Simulation summary

monoclinic Sn₂MgSrCl₈ (P2/m, monoclinic) / r2SCAN+rVV10 / conduction-band density-of-states effective mass: 1.8 m0 / electron effective density of states (Nc) at room temperature: 5.9e+19 cm⁻³ / energy separation to the next conduction band: 0.33 eV / hole effective mass: 1.2 m0 / hole density-of-states effective mass: 1.7 m0 / effective density of states for holes at room temperature: 5.6e+19 cm⁻³